First-principles data

| compound | space group | functional | mean distance from the Be site to its 6 nearest neighbours [Å] |
|---|---|---|---|
| Pb$_3$BeS$_4$ | #12 | DFT-PBEsol | 2.959 |